DFT results

| compound | space group | case | method | remark | result |
|---|---|---|---|---|---|
| PbTiS$_{2}$Se$_{2}$ | P3m1 | in the unit cell of SnTiS$_{2}$Se$_{2}$ | r²SCAN+rVV10 | - | density of states within about 0.4 eV of the Fermi level 0.261 states/eV per atom |
| NbMoCr$_{2}$C$_{2}$ | P4mm | - | TPSS | - | density of states within about 0.4 eV of the Fermi level 0.660 states/eV per atom |
| ZrMoN$_{2}$ | P312 | in the unit cell of TiMoN$_{2}$ | GGA-PBEsol | - | density of states within about 0.4 eV of the Fermi level 0.271 states/eV per atom |
| AgGeSiAs$_{3}$ | P1 | - | AM05 | - | density of states within about 0.4 eV of the Fermi level 0.166 states/eV per atom |
| Pt$_{2}$Pd$_{3}$Li | P4/mmm | - | vdW-DF2 | - | density of states within about 0.4 eV of the Fermi level 1.371 states/eV per atom |
| BaCaMo$_{4}$O$_{8}$ | Amm2 | uniaxial strain ∥ [001]: +3.6% | MS-B86bl | - | density of states within about 0.4 eV of the Fermi level 0.307 states/eV per atom |
| Gd3ZrO | P-4m2 | -1.5% uniaxial strain along [001] | r²SCAN | doubtful: the cells may be in different spin or electronic states, so their differences needn't come from the stated change | density of states within about 0.4 eV of the Fermi level 0.920 states/eV per atom; largest spin moment on one atom 7.138 μB; energy relative to the unstrained cell 12.21 meV/atom; uniaxial stress, positive in tension -0.661 GPa |
| Ta$_{4}$C$_{3}$O | Pm$\bar{3}$m | - | GGA-PBEsol | - | density of states within about 0.4 eV of the Fermi level 0.388 states/eV per atom; shear modulus (Hill average) 168.4 GPa; Young's modulus (Hill average) 432.4 GPa; highest zone-centre vibration of the computed cell 625.7 cm⁻¹; Poisson's ratio (Hill average) 0.284; longitudinal speed of sound in a polycrystal 6.147 km/s |
| ZrNi6P4 | P-6m2 | - | HSE | - | density of states within about 0.4 eV of the Fermi level 0.381 states/eV per atom |
| ZrSn3Te8 | P2/m | - | OFR2 | - | density of states within about 0.4 eV of the Fermi level 0.713 states/eV per atom |
| Ba3Pt2AuAs3 | R32 | - | OFR2 | - | density of states within about 0.4 eV of the Fermi level 0.445 states/eV per atom |
| Zr$_{4}$Ti$_{4}$SiGe$_{3}$ | I4mm | - | TM | - | density of states within about 0.4 eV of the Fermi level 0.821 states/eV per atom |
| 9R-BaRuO$_{3}$ | R$\bar{3}$m | - | HISS | - | density of states within about 0.4 eV of the Fermi level 0.262 states/eV per atom |
| Ag$_{2}$Au$_{2}$Al | C2/m | - | LDA | - | density of states within about 0.4 eV of the Fermi level 0.249 states/eV per atom |
| VCr | C2/c | - | r²SCAN | - | density of states within about 0.4 eV of the Fermi level 0.837 states/eV per atom |
| W3Fe | R-3m | - | LDA | - | density of states within about 0.4 eV of the Fermi level 0.789 states/eV per atom; largest spin moment on one atom 1.748 μB |
| 312 MAX phase Ti$_{3}$C$_{2}$Sn | - | - | HSE | - | density of states within about 0.4 eV of the Fermi level 0.251 states/eV per atom |
| La$_{2}$Co$_{4}$SiGe$_{3}$ | Amm2 | - | GGA-PBEsol | doubtful: it relaxed to a cell whose proportions differ from the given one's by over 8% | density of states within about 0.4 eV of the Fermi level 0.845 states/eV per atom; shear modulus (Hill average) 69.65 GPa; Young's modulus (Hill average) 176.2 GPa; highest zone-centre vibration of the computed cell 377.2 cm⁻¹; energy of mixing from LaCo2Ge2 and LaCo2Si2 in the I4/mmm structure -1.254 meV/atom; Poisson's ratio (Hill average) 0.265 |
| TaNiB$_{4}$ | Cmmm | - | HISS | - | density of states within about 0.4 eV of the Fermi level 0.219 states/eV per atom |
| MnFe$_{2}$Al$_{3}$ | Cmmm | in the unit cell of MnFe$_{2}$Ga$_{3}$ | GGA-PBEsol | - | density of states within about 0.4 eV of the Fermi level 0.660 states/eV per atom; highest zone-centre vibration of the computed cell 389.2 cm⁻¹; largest spin moment on one atom 2.387 μB |
| NbTi5C6 | P-3m1 | +3% uniaxial strain along [0001], other dimensions held | r²SCAN | - | density of states within about 0.4 eV of the Fermi level 0.210 states/eV per atom; energy relative to the unstrained cell 15.07 meV/atom; uniaxial stress, positive in tension 15.17 GPa |
| Ta$_{2}$NbAu | P4/mmm | - | MS1 | - | density of states within about 0.4 eV of the Fermi level 0.842 states/eV per atom |
| Nb$_{3}$MoW | Cmcm | - | GGA-PBEsol | - | density of states within about 0.4 eV of the Fermi level 0.845 states/eV per atom; shear modulus (Hill average) 73.77 GPa; Young's modulus (Hill average) 199.7 GPa; highest zone-centre vibration of the computed cell 244.4 cm⁻¹; energy of mixing from Nb3Mo2 and Nb3W2 in the I4/mmm structure 1.038 meV/atom; Poisson's ratio (Hill average) 0.353 |
| NbMoRuNi | P-1 | - | vdW-DF2 | - | density of states within about 0.4 eV of the Fermi level 0.820 states/eV per atom |
| Sr$_{2}$PtZnN | P4/mmm | - | HSE | - | density of states within about 0.4 eV of the Fermi level 0.523 states/eV per atom; highest zone-centre vibration of the computed cell 885.4 cm⁻¹ |
| BaLaAu$_{4}$ | Cmmm | - | vdW-DF3-opt2 | - | density of states within about 0.4 eV of the Fermi level 0.578 states/eV per atom |
| HfCdGa$_{2}$ | C2/m | - | r²SCAN+D3(BJ)-ATM | - | density of states within about 0.4 eV of the Fermi level 0.291 states/eV per atom |
| Ca3As2P | P-62m | +0.75% uniaxial strain along [0001] | rVV10 | - | density of states within about 0.4 eV of the Fermi level 0.092 states/eV per atom |
| Cd2SnPbGe2P2As2 | P1 | - | GGA-PBEsol | - | density of states within about 0.4 eV of the Fermi level 0.149 states/eV per atom; shear modulus (Hill average) 22.95 GPa; Young's modulus (Hill average) 60.41 GPa; highest zone-centre vibration of the computed cell 316.7 cm⁻¹; energy of mixing from CdSnGePAs and CdPbGePAs in the P1 structure 1.889 meV/atom; Poisson's ratio (Hill average) 0.316 |
| ZrTi | P-3m1 | 4 + 4 superlattice | GGA-PBEsol | - | density of states within about 0.4 eV of the Fermi level 1.333 states/eV per atom |
| Ga$_{4}$Al$_{2}$N$_{5}$Sb | P3m1 | - | HLE17 | - | density of states within about 0.4 eV of the Fermi level 0.097 states/eV per atom |
| Ti3MoWAl | I4/mmm | - | r²SCAN+rVV10 | - | density of states within about 0.4 eV of the Fermi level 0.954 states/eV per atom |